According to r2SCAN+rVV10, a surface Ga atom (bonded to 3 N, and to N of the adsorbate; 0.1 Å below the adsorbate-free surface's top heavy atom) beside reacted SiMe3(NMe2) (split into C4H12NSi (on Ga and N) and CH3 (on Ga)) on GaN(10$\bar{1}$0) (clean surface) (coverage 1.01 per nm²) (remark: other products may be lower) has a shortest Ga–N bond of 1.84 Å, a max. Ga-N bond distance of 1.93 Å and a r(Ga_surf–N_ads) of 2.07 Å.